thortveitite-type Mn2P2O7
functional: r2SCAN
density: 3.74 g/cm³
cohesive energy: 5.35 eV/atom
lab value: density = 3.707 g/cm³ (298 K)

NiCuZn3Sb3 [P3m1, trigonal]
functional: r2SCAN
density: 7.49 g/cm³
energy above competing phases: 71 meV/atom
cohesive energy: 2.66 eV/atom
states at Fermi level: 0.39 per eV per atom

PbF4 [I4/mmm, tetragonal]
functional: r2SCAN+rVV10
density: 6.66 g/cm³
cohesive energy: 3.40 eV/atom
lab value: density = 6.7 g/cm³ (tetragonal, 298 K), cohesive energy = 3.02 eV per atom (heats of formation)

double perovskite Cs2NaScF6
functional: r2SCAN
density: 4.33 g/cm³
energy above competing phases: -34 meV/atom
cohesive energy: 4.76 eV/atom